compound, space group, case, method, remark, result, experiment
MgTe3, P-42_1m, -, DFT (r2SCAN), doubtful, mean electronic relative permittivity 12.21; long-wavelength refractive index (mean over directions) 3.494, -
B1 NaBr, -, -, PBEsol+D3(BJ), -, mean electronic relative permittivity 3.010; long-wavelength refractive index (mean over directions) 1.735; birefringence (extraordinary less ordinary index) 0.000, "electronic permittivity 2.62 (square of refractive index, labelled sodium D line), refractive index 1.642 (at 589 nm)"
HfSnS2Se2, P3m1, -1.5% biaxial strain in the (0001) plane, PBE+D3(BJ), doubtful, mean electronic relative permittivity 10.17; long-wavelength refractive index (mean over directions) 3.189, -
ordered Cd0.5Zn0.5S, P6_3mc, "biaxial ε∥ = +1%, (10-10) plane", DFT-PBEsol, doubtful, mean electronic relative permittivity 6.271; long-wavelength refractive index (mean over directions) 2.504, -
GaN, -, lattice fixed to that of AlN, DFT-PBE, -, mean electronic relative permittivity 5.317; long-wavelength refractive index (mean over directions) 2.306; birefringence (extraordinary less ordinary index) 0.019, "unstrained GaN (P63mc): refractive index 2.6 (near the band-gap wavelength); unstrained GaN (wurtzite, P63mc): electronic permittivity 5.35 (high-frequency)"
NbCl5, P21/c, -, PBE+D3(BJ), -, mean electronic relative permittivity 3.321; long-wavelength refractive index (mean over directions) 1.822, -
SrCaNCl, R3m, "+3.6% (0001) biaxial strain, out-of-plane dimension fixed", DFT (r2SCAN), -, mean electronic relative permittivity 4.232, -
NaCl-type MgTe, -, -, DFT (r2SCAN), -, mean electronic relative permittivity 7.504; long-wavelength refractive index (mean over directions) 2.739; birefringence (extraordinary less ordinary index) 0.000, -